First-principles data

compound & symmetry & case & method & E_form [eV/atom] & measured \\
\hline
monoclinic MoSi2O6 & C2/m & spin polarisation off & r2SCAN+rVV10 & -2.6 & - \\
Cu2MgSiSe4 & I-4 & - & DFT (r2SCAN) & -0.6 & - \\
monoclinic tungsten dioxide & P2_1/c & - & r2SCAN+U & -1.9 & formation enthalpy = -570 kJ/mol (298 K) \\
orthorhombic Ru2CuSn & Pbcm & - & DFT (r2SCAN) & 0.1 & - \\
monoclinic Tl2MoSe4 & C2 & - & DFT (r2SCAN) & -0.5 & - \\
rhombohedral Hf2MoO7 & R3m & - & r2SCAN+rVV10 & -2.9 & - \\
rhombohedral BaSrYTaO6 & R3 & - & DFT (r2SCAN) & -3.5 & - \\
orthorhombic Au3P2 & Cmcm & spin polarisation off & r2SCAN+rVV10 & 0.0 & - \\
rhombohedral Zn2AuInO4 & R3m & - & DFT (r2SCAN) & -1.4 & - \\
tetragonal Co6Ni5Zn & P4/mmm & - & DFT-PBEsol & 0.0 & - \\
tetragonal Cu5InTe4 & P-42m & - & r2SCAN+rVV10 & 0.0 & - \\
monoclinic Sr6Ge & P2_1/m & - & DFT (r2SCAN) & -0.3 & - \\
W3CrPt8 & Cmmm & - & DFT (r2SCAN) & -0.3 & - \\
triclinic Cu3ZrO5 & P-1 & - & DFT (r2SCAN) & -1.6 & - \\
rhombohedral HfMo4C5 & R-3m & - & DFT (r2SCAN) & -0.2 & - \\
AgSc2O2(PO4) & P42/mcm & - & r2SCAN+rVV10 & -2.7 & - \\